Simulation summary

| crystal | space group | case | functional | result |
|---|---|---|---|---|
| Li4NbO5 | #2 | - | hybrid DFT (HSE06) | formation energy per atom -2.18 eV per atom |
| RhAs4 | #12 | - | r²SCAN+rVV10 | formation energy per atom -0.35 eV per atom |
| Ti3Ru4Sb2 | #160 | - | DFT (r2SCAN) | mass per unit volume 8.96 g/cm3; signed distance to the hull of all other phases (positive above) 5 meV per atom; cohesive energy per atom 5.61 eV per atom |
| ZnPdScF7 | #2 | - | DFT (r2SCAN) | maximum local magnetic moment 1.36 μB; saturation magnetization 0.00 T; energy advantage of parallel spin alignment over the best alternative arrangement -70 meV per magnetic atom |
| LiBa3RuNb4O15 | #26 | - | DFT (r2SCAN) | V/N 13.3 Å³/atom |
| ZnInSbTe | R3m | - | r²SCAN+rVV10 | formation energy per atom -0.32 eV per atom |
| FeAlO3 | R3c | - | DFT (r2SCAN) | formation energy per atom -2.46 eV per atom |
| ZrOS | Pnma | - | DFT (r2SCAN) | formation energy per atom -2.67 eV per atom |
| CoTa2O7 | #119 | - | DFT (r2SCAN) | V/N 12.6 Å³/atom |
| Ag3PdGaO4 | P2/m | - | DFT (r2SCAN) | V/N 13.3 Å³/atom |
| Sc3Ni5Cu7Cd3 | Amm2 | - | r²SCAN+rVV10 | calculated electronic band gap 0.00 eV |
| YMn2O4 | #160 | - | DFT (r2SCAN) | formation energy per atom -2.69 eV per atom |
| Ca2PbSnTeSe3 | #47 | - | DFT (r2SCAN) | magnetic moment 0.00 μB/atom |
| LiNiO2 | #15 | - | r²SCAN+U | compression modulus 136 GPa |
| Cr2Mn3H5 | #164 | - | DFT (r2SCAN) | mass per unit volume 6.07 g/cm3; signed distance to the hull of all other phases (positive above) 47 meV per atom; cohesive energy per atom 2.82 eV per atom; D(EF) 0.47 per eV per atom |
| FeCo3BeB | C2 | - | DFT (r2SCAN) | compression modulus 224 GPa |
| Mg3MnScN4 | #14 | - | DFT (r2SCAN) | mass per unit volume 3.53 g/cm3; signed distance to the hull of all other phases (positive above) 86 meV per atom; cohesive energy per atom 4.57 eV per atom |
| MoF3 | #63 | - | r²SCAN+U | formation energy per atom -2.78 eV per atom |
| BaSb2O6 | P-31m | - | hybrid DFT (HSE06) | calculated electronic band gap 4.83 eV |
| perovskite SrIrO3 | Pnma | - | DFT (r2SCAN) | V/N 12.3 Å³/atom |
| Mg3Co2Ru | #164 | (02-21) facet | DFT (r2SCAN) | workfunction 3.50 eV |
| Mn4Fe3Sb3 | #160 | - | r²SCAN+rVV10 | formation energy per atom -0.10 eV per atom |
| NiSbAs | #61 | - | DFT (r2SCAN) | compression modulus 110 GPa |
| SrHfSnS5 | Cmc21 | - | DFT (r2SCAN) | V/N 23.5 Å³/atom |
| La2ZrO5 | #62 | - | DFT (r2SCAN) | formation energy per atom -3.71 eV per atom |
| NaBi2SbO6 | #14 | no spin | r²SCAN+rVV10 | V/N 14.4 Å³/atom |
| Mn3MoN4 | #217 | - | DFT (r2SCAN) | formation energy per atom -0.52 eV per atom |
| Fe(CH6N3)2(SO4)2F | C2/c | - | r²SCAN+rVV10 | maximum local magnetic moment 3.94 μB; saturation magnetization 0.00 T; energy advantage of parallel spin alignment over the best alternative arrangement -53 meV per magnetic atom |
| Mo3BN5 | #1 | - | DFT (r2SCAN) | maximum local magnetic moment 0.61 μB; saturation magnetization 0.01 T; absolute spin polarisation at the Fermi level 16 % |
| GeTcO4 | P21/c | - | DFT (r2SCAN) | V/N 10.1 Å³/atom |
| NaCaBiSnTe4 | #47 | - | r²SCAN+rVV10 | V/N 31.4 Å³/atom |
| HoNiPb5 | P3 | - | DFT (r2SCAN) | formation energy per atom -0.17 eV per atom |